[DD-PBE0 on HSE06 geometries] w-AlN, Hf–O defect pair (Hf_Al–O_N), charge +1, spin 1/2, about C1 symmetry, nucleus: N with 4 Al at 1.88 to 1.90 Å, 3.61 Å from the atom with the most spin (remark: the sign means little, as η is near 1): ¹⁴N quadrupole coupling constant e²qQ/h = -0.22 MHz
[r2SCAN on HSE06 geometries] wurtzite GaN in P63mc, Ta on Ga's site, charge +1, spin 1/2, about Cs symmetry, nucleus: N with 3 Ga at 1.97 to 1.98 Å and 1 Ta at 2.02 Å, 2.02 Å from the atom with the most spin: ¹⁴N quadrupole coupling constant e²qQ/h = -1.10 MHz, spin density integrated over the atom's Voronoi cell = 0.043 electrons
[r2SCAN on HSE06 geometries] h-BN in P6_3/mmc, N–vacancy defect pair (N_B–v_B), at the measured lattice, charge -2, spin 1/2, about C1 symmetry, nucleus: N with 1 N at 1.42 Å and 2 B at 1.44 to 1.47 Å, 1.42 Å from the atom with the most spin: ¹⁴N quadrupole coupling constant e²qQ/h = 4.82 MHz, spin density integrated over the atom's Voronoi cell = 0.034 electrons